Calculations on FeSi-type RuGe (ε_[110] = -3%, uniaxial) with PBEsol yield a strain energy per atom of 10.38 meV per atom and a tension-positive uniaxial stress of -7.679 GPa.
With PBE, we obtain for rutile titanium dioxide (biaxially strained by +0.75% in the (001) plane) a strain energy per atom of 1.279 meV per atom and a ⟨σ∥⟩ (tension positive) of 2.539 GPa.
With PET-MAD-S 1.6 (machine-learned potential), we obtain for hexagonal ordered Hf0.5Zr0.5N (P-6m2) (biaxially strained by +3% in the (0001) plane) a strain energy per atom of 31.91 meV per atom and a ⟨σ∥⟩ (tension positive) of 13.46 GPa.
Calculations on orthorhombic PbSnSTe (Pmm2) (+1% biaxial (001) strain at constant perpendicular cell length) with PBE yield a strain energy per atom of 1.870 meV per atom and a ⟨σ∥⟩ (tension positive) of 0.909 GPa.